1. hexagonal AsCdClMn (space group P-6m2): LAK net magnetic moment 1.25 μB per atom